Q: What does r²SCAN give for As₃CdGeIn₂Sb (Cm) (uniaxial strain ∥ [010]: -0.75%)?
A: The ΔE vs. the undeformed cell is 0.356 meV/atom and the uniaxial tensile stress (negative in compression) is -0.533 GPa.

Task: estimate the r²SCAN result for ordered ZnSe₀.₇₅Te₀.₂₅ (Pmm2).
Answer: mass per unit volume 5.388 g/cm^3, mean nearest-neighbor separation 2.479 angstrom, lattice parameter a 4.092 angstrom, b-axis lattice constant 8.184 angstrom, c-axis lattice parameter 5.761 angstrom and average distance from the Zn site to its 4 nearest neighbors 2.504 angstrom

Task: estimate the r²SCAN result for BaN₂Si (I4̄2d) (+1.6% (110) biaxial strain).
Answer: lattice parameter a 5.519 angstrom, c-axis lattice parameter 7.686 angstrom, mass per unit volume 5.492 g/cm^3, mean nearest-neighbor separation 2.013 angstrom, smallest first-neighbour distance of barium 2.808 angstrom and distance from Ba to its farthest first-shell neighbor 2.857 angstrom

Q: What does HISS give for ZnSiSO2 (Pmc21) (at 4 GPa)?
A: The calculated Eg (direct) is 3.978 eV.